compound & symmetry & method & calculated density [g cm⁻³] & ΔE vs. competing phases [meV per atom] & cohesive energy (E$_{coh}$) [eV per atom] & density of states at the Fermi level [per eV per atom] \\
\hline
H$_{2}$InLa$_{2}$ & I4/mmm & r2SCAN+rVV10 & 6.21 & -19 & 3.89 & 0.29 \\